Calculated properties

compound	symmetry	system	functional	remark	result
InGa₂AlSb₄	P4̄2m	-	BEEF-vdW	-	theoretical E_gap (HOMO-LUMO) 0.086 eV
In₄SnSe₈	R3m	I incorporated on the Se sublattice (I_{Se}) (next to 3 In), 1 of 16 replaced	DFT-LDA	-	theoretical E_gap (HOMO-LUMO) 0.000 eV
wolframite-type NiMoO₄	-	Hf incorporated on the Ni sublattice (Hf_{Ni}), 1 of 4 replaced	GGA-PBEsol	not the ground state	theoretical E_gap (HOMO-LUMO) 0.000 eV
NaH4AsO5	P21/m	Si substituting for As, 1 in 4	DD-RSH-CAM	-	theoretical E_gap (HOMO-LUMO) 7.336 eV; total magnetic moment per cell 1 μB; maximum local spin moment 0.770 μB
LaMnO₃	Pnma	neutral Mn on the La site (Mn_{La}), 40 atoms per supercell	r2SCAN+rVV10	-	theoretical E_gap (HOMO-LUMO) 0.000 eV
1T-TiS₂	-	Ba incorporated on the Ti sublattice (Ba_{Ti}), 25% Ba substitution	HLE17	-	theoretical E_gap (HOMO-LUMO) 0.100 eV
chalcopyrite CdGeAs₂	-	Pb incorporated on the Ge sublattice (Pb_{Ge}), 1 of 8 replaced	r2SCAN meta-GGA	doubtful: the k-points may have missed a band edge, or a crossing of bands	theoretical E_gap (HOMO-LUMO) 0.030 eV
Bi2Sb2S3	R-3m	-	HSE06+D3(BJ)	-	theoretical E_gap (HOMO-LUMO) 0.000 eV
Al5P2Sb3	Imm2	neutral Sb-on-Al antisite (next to 4 Sb), 30-atom cell	GGA-PBEsol	-	theoretical E_gap (HOMO-LUMO) 0.000 eV
Sc₃PdAg₃O₈	C2/m	neutral Sc on the Ag site (Sc_{Ag}) (site 2 of 2), 30 atoms per supercell	HLE16	-	theoretical E_gap (HOMO-LUMO) 0.000 eV
Pb₈O₁₅Br	Imm2	-	DFT-LDA	-	theoretical E_gap (HOMO-LUMO) 0.000 eV
alpha2-Ti₃Al	-	Mo incorporated on the Ti sublattice (Mo_{Ti}), 1 of 18 replaced	r2SCAN meta-GGA	-	theoretical E_gap (HOMO-LUMO) 0.000 eV